Computed values

Crystal, Space group, Case, Method, Remark, Result
indium aluminum tin telluride In₂Al₂SnTe₄, #5, -, r²SCAN+rVV10, -, shear modulus 18 GPa; Young's modulus 44 GPa
GaIn₄Cu₆LuO₁₂, #162, -, DFT-r2SCAN, -, density 6.63 g/cm³; energy above competing phases 51 meV/atom; cohesive energy 4.63 eV/atom
Si₁₅As₁₁, #10, (101) surface plane, DFT-r2SCAN, -, surface energy 0.19 J/m²
Sr3Ru2Sb4O18, P-31m, -, DFT-r2SCAN, -, net moment 0.00 μB per atom
Sn₆Ge₇Te₁₀S₃, #146, -, r²SCAN+rVV10, -, density 5.91 g/cm³; energy above competing phases 54 meV/atom; cohesive energy 3.38 eV/atom
yttrium gallium aluminum nitride YGaAlN₃, #9, -, DFT-r2SCAN, without LO-TO splitting, top optical phonon 732 cm⁻¹
CuScSe2, P3m1, -, DFT-HSE06, -, volume 21.2 Å³ per atom
barium gallium oxide BaGa₁₂O₁₉, #186, -, DFT-r2SCAN, -, shear modulus 87 GPa; Young's modulus 226 GPa
MoWSe₂S₂, #187, (0001) surface plane, r²SCAN+rVV10, -, surface energy 0.20 J/m²
GeTe₂, #122, -, r²SCAN+rVV10, -, bulk modulus 16 GPa
Mn-Pd-Sn compound Mn₂Pd₅Sn, #55, (031) surface plane, DFT-r2SCAN, -, surface energy 1.45 J/m²
Mo-Ir compound Mo₃Ir, #223, (210) surface plane, DFT-PBEsol, -, surface energy 3.15 J/m²
Al₂OSe₂, #164, -, DFT-HSE06, -, calculated band gap 4.46 eV
beryllium indium aluminum sulfide BeInAlS₄, #82, "bands: hse06, direction: fastest, kelvin: 300, field: 100, length: 50", ensemble Monte Carlo (on r²SCAN's valleys corrected by HSE06), -, electron mobility along the field by Monte Carlo 250 cm²/(V s)
cesium aluminum sulfide CsAlS₂, #15, temperature: 300, Boltzmann equation in r²SCAN, -, "mean lattice thermal conductivity in r2SCAN at 300 K 1.57 W/(m K); lattice thermal conductivity in its worst direction at 300 K by the Boltzmann equation in r2SCAN 0.75 W/(m K); ratio of the best direction's lattice thermal conductivity to the worst's at 300 K by the Boltzmann equation in r2SCAN 2.64; mean width of the phonons, as a share of their frequency, at 300 K by the Boltzmann equation in r2SCAN 2.40 %; share of the lattice thermal conductivity that is tunnelling between modes at 300 K by the Boltzmann equation in r2SCAN 12.00 %"
Rb₄Hf₂O₂F₁₀, #58, -, DFT-HSE06, -, calculated least direct gap 6.26 eV
Sc-Ir-Al compound ScIrAl, #63, (021) surface plane, DFT-r2SCAN, -, surface energy 1.59 J/m²
Ge₂Mo₂N₅, #194, -, DFT-r2SCAN, -, density 6.71 g/cm³; cohesive energy 5.11 eV/atom; states at Fermi level 0.121 per eV per atom
magnesium aluminum vanadium oxide Mg₂AlVO₆, #146, -, DFT-r2SCAN, -, energy of formation -2.90 eV per atom
pyrite-type CdSe₂, -, "temperature: 600, bands: hse06, carriers: electrons, doping: 19", "strained cells' levels (r²SCAN, without spin-orbit coupling)", -, electrons' deformation potential 2.5 eV
CaMgO₄, #14, -, r²SCAN+rVV10, -, net moment 0.00 μB per atom
ZrMo6S8, P1, -, DFT-HSE06, -, calculated band gap 1.10 eV
Sn₂CaBaTe₂O₁₂, #149, -, DFT-r2SCAN, -, volume 14.6 Å³ per atom
CdAlSiAs3, Cc, (010) surface, DFT-r2SCAN, -, surface energy 0.63 J/m²
Y-Mg-Ag compound Y₂MgAg₆, #139, (112) surface plane, DFT-r2SCAN, -, work function 3.41 eV
Ru4Te7Se, R3, -, DFT-HSE06, -, volume 21.3 Å³ per atom
Si₁₆BC₁₄N, #1, -, "HSE06 with spin-orbit coupling where it matters, at 300 K", -, density-of-states mass of the holes in HSE06 1.29 mₑ
Li3NiIr5Zn, Cm, "(20-1) surface, no spin", DFT-r2SCAN, -, surface energy 1.76 J/m²
MnCu₂Gd₂La₂O₁₀, #14, -, r²SCAN+U, the magnetic order is undecided, net moment 0.00 μB per atom
zinc gallium oxide Zn₂Ga₂O₅, #63, -, DFT-HSE06, -, net moment 0.00 μB per atom
cadmium zinc sulfide CdZnS₂, #160, -, HSE06+D3, -, volume 21.8 Å³ per atom
AlWO4, C2/m, -, BSE on r²SCAN, -, linear dichroism of the O K edge 3.13 Mb; depth of the O K edge's first peak under the conduction band by the Bethe-Salpeter equation 1.1 eV